Simulation summary

With optB88-vdW//rev-vdW-DF2, we obtain for the reaction Ru(acac)2* + O* → Ru(acac)* + CH3C(O)2CHC(CH3)O* on Ru(10-15) (acac: acetylacetonate) (remark: the same calculation in rev-vdW-DF2 missed its lab check; a much lower path may exist) an activation barrier from the separately adsorbed reactants of 2.55 eV.